Formula & Space group & Method & Formation energy from the elements [eV atom⁻¹] \\
\hline
HfNb3N4 & C2/c & PET-OMat-S (machine-learned potential) & -1.3 \\